DFT results

PBEsol on rescaled r²SCAN geometries gives a substrate-free layer, 1.16 nm thick, parallel to the (100) plane of niobium metal in Im-3m (thickness of 7 atomic planes) a density of states at the Fermi level of 1.07 states/(eV atom).